Ba₂F₂Fe₂OS₂ (I4/mmm) was studied in optB88-vdW (remark: doubtful: it includes the strain energy of another functional's geometry), where its enthalpy of formation equals -2.38 eV per atom.
Within SevenNet-0 (machine-learned potential), TiAuIn2 (P4/mmm) is found to have an enthalpy of formation of -0.17 eV per atom.
Within SevenNet-l3i5 (machine-learned potential), La3Al4Ge2 (P-62m) is found to have an enthalpy of formation of -0.63 eV per atom.
CsLiNaS₄Ta (I-4) was studied in DFT (LDA), where its enthalpy of formation equals -1.36 eV per atom.
La₂NO₃Pt₂ (Fmmm) was studied in DFT-PBEsol, where its enthalpy of formation equals -1.54 eV per atom.
Within hybrid DFT (HSE06), In₂S₂Se (Immm) is found to have an enthalpy of formation of -0.55 eV per atom.
Within SevenNet-0 (machine-learned potential), CuGaLaNi (R3m) is found to have an enthalpy of formation of -0.45 eV per atom.
Mn4Al4SiGe3 (I4mm) was studied in hybrid DFT (HSE06) (remark: doubtful), where its enthalpy of formation equals -0.09 eV per atom.
Within DFT (r2SCAN), Cu₅Ir₂ (C2/m) is found to have an enthalpy of formation of 0.13 eV per atom.
CoO₈Rh₃ (R-3m) was studied in HSE06+D3(BJ) (remark: doubtful), where its enthalpy of formation equals -0.54 eV per atom.
Within DFT-PBEsol, PtRh₃ (P4/mmm) is found to have an enthalpy of formation of -0.02 eV per atom.
Within LAK, Ag₃PSe₄ (Pmn2₁) (remark: doubtful: it includes the strain energy of another functional's geometry) is found to have an enthalpy of formation of -0.19 eV per atom.
Within DFT (LDA), Al3Y2GaN6 (P-6m2) (remark: doubtful: it includes the strain energy of another functional's geometry) is found to have an enthalpy of formation of -1.20 eV per atom.
Al₃In₃P₅Sb (P3m1) was studied in PET-MAD-S 1.6 (machine-learned potential), where its enthalpy of formation equals -0.44 eV per atom.
Ga₂Mn (P6/mmm) was studied in rev-vdW-DF2 (remark: doubtful: it includes the strain energy of another functional's geometry), where its enthalpy of formation equals 0.17 eV per atom.
Within hybrid DFT (HSE06), double perovskite Ba₂MgO₆Te is found to have an enthalpy of formation of -2.39 eV per atom.